compound; space group; system; method; result
aluminum telluride; I41md, No. 109; -; DFT (r2SCAN); "lowest zone-center optical phonon frequency (negative if imaginary) 36.17 cm⁻¹; mean phonon thermal conductivity κph at a temperature of 300 K 1.814 W m-1 K-1; in-plane (⊥ c) lattice thermal conductivity at 300 K 1.838 W m-1 K-1; κL,c(300 K) 1.766 W m-1 K-1; mean κ_lat of the monoisotopic crystal at T = 300 K 1.838 W m-1 K-1"
Ru-Ir compound RuIr5; Cmmm, No. 65; (001) plane strained biaxially by +1%; DFT (r2SCAN); lowest zone-center optical phonon frequency (negative if imaginary) 115.4 cm⁻¹
anti-Ruddlesden-Popper Sr4Sb2O; I4/mmm; -; MACE-MPA-0 (machine-learned potential); lowest zone-center optical phonon frequency (negative if imaginary) 63.96 cm⁻¹
Sr2HfS4 (strontium hafnium sulfide); Pbam, No. 55; uniaxial strain ε = +0.5% along [010]; DFT-PBEsol; "lowest zone-center optical phonon frequency (negative if imaginary) 21.41 cm⁻¹; mean high-frequency relative permittivity 6.252; direction-averaged n(0) 2.500"